titanium interstitial in amorphous SiO$_{2}$, net charge 0, mean of the cells | r2SCAN+rVV10 on r2SCAN geometries (remark: not checked against measurements; a learned potential made the glass; may be too low, as a lower state was found; a lower path may be missing; a saddle is unconfirmed) | barrier to diffuse 10 Å from its lowest-energy site 2.94 eV
cobalt interstitial in amorphous MgSiO$_{3}$, net charge +1, mean of the cells | PBEsol on r2SCAN geometries (remark: not checked against measurements; a learned potential made the glass) | barrier to diffuse 10 Å from its lowest-energy site 1.66 eV
interstitial W solute atom in hydrogenated amorphous silicon carbonitride SiCN:H (21% H), net charge 0, mean of the cells | r2SCAN+rVV10 on r2SCAN geometries (remark: not checked against measurements; the glass is a bond-switching model; the guest binds to a flaw of the glass in some cells; a lower path may be missing; the glass settles at the lowest site, which raises the barrier) | barrier to diffuse 10 Å from its lowest-energy site 5.41 eV
one additional Co atom in an H-free amorphous SiOC network with 9% C, net charge +1, mean of the cells | DD-PBE0 on r2SCAN geometries (remark: not checked against measurements; the glass is a bond-switching model) | barrier to diffuse 10 Å from its lowest-energy site 0.90 eV
iridium interstitial in amorphous Hf$_{2}$Si$_{2}$O$_{5}$N$_{2}$, net charge +1, mean of the cells | r2SCAN (remark: not checked against measurements; a learned potential made the glass; a lower path may be missing) | barrier to diffuse 10 Å from its lowest-energy site 3.19 eV
an extra La atom in amorphous CaMgSi2O6, charge +3, mean over cells | r2SCAN (remark: not checked against measurements; a learned potential made the glass; a lower path may be missing) | barrier to diffuse 10 Å from its lowest-energy site 3.84 eV
silver interstitial in amorphous AlN, net charge 0, mean of the cells | r2SCAN+rVV10 on r2SCAN geometries (remark: not checked against measurements; a learned potential made the glass; charge or spin leaves the guest in some cells; may be too low, as a lower state was found; a lower path may be missing) | barrier to diffuse 10 Å from its lowest-energy site 2.90 eV
an extra Sr atom in hydrogenated amorphous silicon, with 10% H, charge +2, mean over cells | HSE06 on r2SCAN geometries (remark: not checked against measurements; a learned potential made the glass; a lower path may be missing; a saddle is unconfirmed) | barrier to diffuse 10 Å from its lowest-energy site 3.19 eV